According to r2SCAN, monoclinic Zr4Nb2Au3C3 (C2/c) has a states at the Fermi level of 0.57 per eV per atom.

According to r2SCAN, monoclinic NbRuPd (C2/m) has a states at the Fermi level of 0.52 per eV per atom.

According to r2SCAN, rhombohedral PdAu2In2 (R-3m) has a states at the Fermi level of 0.26 per eV per atom.

According to r2SCAN, tetragonal VRuIr6 (P4/mmm) has a states at the Fermi level of 0.81 per eV per atom.

At the r2SCAN level, ScTiZnAl (I-4m2) shows a states at the Fermi level of 0.36 per eV per atom.

At the r2SCAN level, La2MgCoZn (P4/mmm) shows a states at the Fermi level of 0.84 per eV per atom.

At the r2SCAN level, rhombohedral Ca4Pd2PtAg (R-3m) shows a states at the Fermi level of 0.23 per eV per atom.

At the r2SCAN level, Sc5TiCo6 (Cmmm) shows a states at the Fermi level of 0.36 per eV per atom.

According to r2SCAN, rhombohedral Mo3N2 (R-3c) has a states at the Fermi level of 0.61 per eV per atom.

According to r2SCAN, monoclinic Ce6O5N (C2/m) has a states at the Fermi level of 0.48 per eV per atom.

According to r2SCAN, Sr2Pd4CuGa3 (P-4m2) has a states at the Fermi level of 0.48 per eV per atom.

At the r2SCAN level, trigonal LaEuPd2As2 (P-3m1) shows a states at the Fermi level of 0.64 per eV per atom.

At the r2SCAN level, MgIn2Al (I-4m2) shows a states at the Fermi level of 0.38 per eV per atom.

At the r2SCAN level, orthorhombic Ti2Co (Cmcm) shows a states at the Fermi level of 0.85 per eV per atom.

At the r2SCAN level, rhombohedral YRh3Si7 (R-3c) shows a states at the Fermi level of 0.12 per eV per atom.

At the r2SCAN level, Ag2AlSnS4 (I-4) shows a states at the Fermi level of 0.16 per eV per atom.